First-principles data

compound & space group & case & experimental value & theory & remark & result \\
\hline
RhZn7 & Fm-3m & - & - & WC & - & electronic density of states near the Fermi level (within about 0.4 eV) 0.336 states/eV per atom \\
ordered AlP0.5As0.5 & I-42d, #122 & - & - & r2SCAN+D3(BJ)-ATM & doubtful: it includes the strain energy of another functional's geometry & E_form -0.67 eV per atom \\
Ca2AlBiO6 & P21/c & Sn substituting for Bi, 1 in 4 & - & r2SCAN meta-GGA & - & unit cell dimension a 5.427 Å; lattice parameter b 5.548 Å; c lattice constant 9.423 Å; mean distance between the dopant and its 6 nearest neighbours 2.062 Å; ΔV_atom/V_atom -0.727 % \\
Zr4AgAu3Zn8 & Imm2, #44 & - & - & PET-OMAD-S (machine-learned potential) & - & bulk modulus B 118 GPa \\
VCuZn6 & P4/mmm, #123 & - & - & DFT (PBEsol) & - & electronic density of states near the Fermi level (within about 0.4 eV) 0.465 states/eV per atom \\
SrCu2GeS4 & P3_221, #154 & point defect V(S)⁰ (site 2 of 2), simulation box of 24 atoms & undoped SrCu2GeS4 (trigonal): band gap = 2.8 eV & mBEEF & - & calculated width of the largest electronic gap close to EF 1.649 eV; calculated energy of the lowest unoccupied state relative to the highest occupied state 1.649 eV \\
HfTaS3Se & Pm, #6 & - & - & r2SCAN+D3(BJ) & - & atomic volume 21.4 Å^3/atom \\
ScIn2AlN4 & R3m & (11-20) surface, 4.7 Å film & - & DFT (PBEsol) & - & E_vac − EF 4.45 eV \\
Ba2LaTaO6 & R-3, #148 & point defect Cr(Ta), sublattice concentration 1/4 & - & SOGGA & - & net spin magnetisation per cell 0.999 μ_B; largest local spin magnetic moment μ_spin 1.007 μ_B \\
BaCu3S3 & R-3, #148 & point defect I(S), sublattice concentration 1/12 & - & r2SCAN+SOC & doubtful: it includes the strain energy of another functional's geometry & energy of substitution 0.07 eV \\
AgCo2GaF8 & Cmmm & neutral Ga-on-Co antisite, 24-atom cell & - & mTASK & not the ground state & calculated energy of the lowest unoccupied state relative to the highest occupied state 0.000 eV \\
ordered W0.2Mo0.8S0.8Se1.2 & Cm, #8 & freestanding sheet, 2-layer slab & - & rVV10 & doubtful & CBM depth below vacuum 4.48 eV \\